Calculated properties

r²SCAN+rVV10 run on Sn3SbAs2 in Fmm2 finished: compression modulus = 56 GPa